compound  space group  system  theory  remark  result
V₂NbBC₂  #156  -  WC  -  average DOS within approximately ±0.4 eV of the Fermi level 0.512 states/eV per atom
SnGe  F-43m  In substituting for Sn, 25% In  DFT (LDA)  -  average DOS within approximately ±0.4 eV of the Fermi level 0.299 states/eV per atom
ordered Hf₀.₅Ti₀.₅Si₂  #38  neutral Hf vacancy (V_Hf), supercell size: 30 atoms  DFT (r2SCAN)  -  average DOS within approximately ±0.4 eV of the Fermi level 0.242 states/eV per atom
ordered W₀.₅Mo₀.₅N  #194  -  DFT (PBEsol)  -  average DOS within approximately ±0.4 eV of the Fermi level 0.371 states/eV per atom
Pd₅CdSe  #123  neutral antisite Se on the Cd sublattice (Se_Cd), supercell size: 28 atoms  DFT (PBE)  -  average DOS within approximately ±0.4 eV of the Fermi level 0.503 states/eV per atom
TaMoN  #129  neutral Ta vacancy (V_Ta), supercell size: 24 atoms  DFT (PBE)  -  average DOS within approximately ±0.4 eV of the Fermi level 0.383 states/eV per atom
RuO₂  #136  Ru-site Ir (Ir_Ru), substituted fraction x = 1/8  DFT (r2SCAN)  -  average DOS within approximately ±0.4 eV of the Fermi level 0.524 states/eV per atom
ScVSe2Te2  P-6m2  Bi substituting for Se, 1 in 8  PBE+D3(BJ)  -  average DOS within approximately ±0.4 eV of the Fermi level 0.722 states/eV per atom; spin polarization ratio near the Fermi energy -1.76 %; net spin magnetic moment per cell 2.544 μB; highest spin magnetic moment among all atomic sites 0.993 μB
PtPdSi₂  #31  -  DFT (PBE)  -  average DOS within approximately ±0.4 eV of the Fermi level 0.264 states/eV per atom
ordered PtS₀.₅Se₁.₅  #156  Se-site Br (Br_Se) (site 1 of 3), substituted fraction x = 1/12  PBE+D3(BJ)  -  average DOS within approximately ±0.4 eV of the Fermi level 0.285 states/eV per atom
HfTa₂NbN₄  #187  Hf-site Zr (Zr_Hf), substituted fraction x = 1/4  DFT (PBE)  -  average DOS within approximately ±0.4 eV of the Fermi level 0.234 states/eV per atom
SnSi₂Ge₃  #156  neutral Sn vacancy (V_Sn), supercell size: 24 atoms  DFT (PBEsol)  -  average DOS within approximately ±0.4 eV of the Fermi level 0.258 states/eV per atom
Fe6GaBi  P-6m2  Ni substituting for Fe (site 1 of 2), 1 in 18  DFT (PBEsol)  -  average DOS within approximately ±0.4 eV of the Fermi level 0.817 states/eV per atom; spin polarization ratio near the Fermi energy -22.84 %; net spin magnetic moment per cell 38.15 μB; highest spin magnetic moment among all atomic sites 2.282 μB
Zr2Ir  I4/mcm  -  DFT (LDA)  -  average DOS within approximately ±0.4 eV of the Fermi level 1.083 states/eV per atom
HfNi₂Si₂  #139  Si-site Ga (Ga_Si), substituted fraction x = 1/10  DFT (PBE)  -  average DOS within approximately ±0.4 eV of the Fermi level 0.556 states/eV per atom
Cs₄Au₇Sn₂  #166  Sn-site Al (Al_Sn), substituted fraction x = 1/4  DFT (r2SCAN)  -  average DOS within approximately ±0.4 eV of the Fermi level 0.231 states/eV per atom
rhombohedral Sb  R-3m  neutral Sb vacancy, 32-atom cell  PBE+D4  -  average DOS within approximately ±0.4 eV of the Fermi level 0.335 states/eV per atom
Pt₂PdNiSi₄  #6  Pt-site Au (Au_Pt) (next to 2 Pd, 2 Pt and 6 Si), 25% Au-doped  DFT (r2SCAN)  -  average DOS within approximately ±0.4 eV of the Fermi level 0.283 states/eV per atom
Ga3AsSb2  P3m1  Sn substituting for Ga (next to 1 As and 3 Sb), 1 in 12  r2SCAN+rVV10  -  average DOS within approximately ±0.4 eV of the Fermi level 0.125 states/eV per atom
ordered Si₀.₅Ge₀.₂₅Sn₀.₂₅  #156  neutral antisite Sn on the Ge sublattice (Sn_Ge), supercell size: 36 atoms  DFT (LDA)  -  average DOS within approximately ±0.4 eV of the Fermi level 0.067 states/eV per atom
ordered Hf₀.₈Ti₀.₂C  #166  -  vdW-DF-C09  -  average DOS within approximately ±0.4 eV of the Fermi level 0.157 states/eV per atom
SiC  Cm  N substituting for C (next to 2 C and 2 Si), 1 in 15  PBEsol+D3(BJ)  -  average DOS within approximately ±0.4 eV of the Fermi level 0.150 states/eV per atom
MgSc₃Ag₄  #229  -  DFT (PBEsol)  doubtful: the average over energy may be far from the value at the Fermi level itself, and can even change the other way  average DOS within approximately ±0.4 eV of the Fermi level 0.855 states/eV per atom
CSi3  P3m1  neutral C interstitial, 36-atom cell  DFT (r2SCAN)  -  average DOS within approximately ±0.4 eV of the Fermi level 0.162 states/eV per atom
Hf₃Zr₂Sn  #25  -  DFT (PBE)  -  average DOS within approximately ±0.4 eV of the Fermi level 0.935 states/eV per atom
ScTe  #194  -  DFT (r2SCAN)  -  average DOS within approximately ±0.4 eV of the Fermi level 0.664 states/eV per atom
TaWS₃Se  #156  -  DFT (PBE)  -  average DOS within approximately ±0.4 eV of the Fermi level 0.341 states/eV per atom
TiMo₃S₄Te₄  #156  neutral Mo vacancy (V_Mo) (next to 3 S and 3 Te), supercell size: 36 atoms  DFT (PBE)  -  average DOS within approximately ±0.4 eV of the Fermi level 0.541 states/eV per atom
Mo₃CrN₄  #164  -  DFT (PBEsol)  doubtful  average DOS within approximately ±0.4 eV of the Fermi level 0.526 states/eV per atom
NiCu₂Au  #10  -  DFT (LDA)  -  average DOS within approximately ±0.4 eV of the Fermi level 0.600 states/eV per atom
TiVSi4  P2/c  -  DFT (PBE)  -  average DOS within approximately ±0.4 eV of the Fermi level 0.369 states/eV per atom
PtPd2NiSi2  P-4m2  Au substituting for Pt, 1 in 4  DFT (PBE)  -  average DOS within approximately ±0.4 eV of the Fermi level 0.455 states/eV per atom